Computed values

Nb2GaC MAX phase (+2.4% biaxial strain in the (11-20) plane) was studied in hybrid DFT (HSE06) (remark: without LO-TO splitting), where its highest optical phonon frequency at Γ equals 665 1/cm.
Within HISS, orthorhombic CsPbBr3 (Pnma) is found to have a theoretical Eg of 4.00 eV.
Within PET-OMAD-S (machine-learned potential), 2H-YCuO2 (P63/mmc) is found to have an incompressibility of 124 GPa.
Within PET-MAD-S 1.6 (machine-learned potential), Ga2S2Te (Cc) is found to have a GH of 19.65 GPa, a Young's modulus E in the Hill approximation of 48.69 GPa, a Voigt-Reuss-Hill Poisson ratio ν_VRH of 0.239, an aggregate compressional wave velocity VP of 3.667 km/s, a vt (polycrystal) of 2.148 km/s and a Debye temperature derived from elastic moduli of 239.9 K.
Within PBEsol on HSE06 bands with spin–orbit coupling, MgZnS2 (R3m) (-1.5% biaxial strain in the (0001) plane) is found to have a mean mobility of electrons over crystal directions at 300 K of 329.6 cm²/Vs, an average electron mobility in the strained plane at 300 K of 332.0 cm²/Vs, a μe,⊥(300 K) along the strain-plane normal of 324.6 cm²/Vs, a directionally averaged hole mobility at 300 K of 25.13 cm²/Vs, a hole mobility at 300 K averaged over directions in the strained plane of 33.65 cm²/Vs and a hole drift mobility perpendicular to the plane of strain (T = 300 K) of 8.094 cm²/Vs.
HfMoSn2S8 (C2/m) was studied in HSE03, where its cell volume per atom equals 23.2 A^3/atom.
ZrNbWPd (Immm) (-1% uniaxial strain along [010]) was studied in DFT (r2SCAN), where its electronic density of states near the Fermi level (within about 0.2 eV) equals 0.725 states/eV per atom, its strain-induced change in total energy equals 0.690 meV per atom and its uniaxial stress (+ tensile, − compressive) equals -1.488 GPa.
Within SevenNet-l3i5 (machine-learned potential), Cd3HgS3Se (Pm) is found to have a formation energy from the elements of -0.52 eV atom⁻¹.
AgGaSe2 (P3m1) was studied in rev-vdW-DF2, where its formation energy from the elements equals -0.28 eV atom⁻¹. In the lab, AgGaSe2 (I-42d) shows a formation enthalpy of -239.4 kJ/mol (298 K, EMF).
Within PET-OMat-S (machine-learned potential), ScAgCuIn (F-43m) (+1% biaxial strain in the (001) plane) is found to have a strain-induced change in total energy of 0.723 meV per atom and an average in-plane stress (tensile positive) of 0.659 GPa.
Within DFT (r2SCAN), WRu3N4 (P3m1) (on the lattice of WMo3N4) is found to have an electronic density of states near the Fermi level (within about 0.2 eV) of 0.596 states/eV per atom.
Within WC, LaScO2S (P4mm) is found to have a theoretical Eg of 3.03 eV.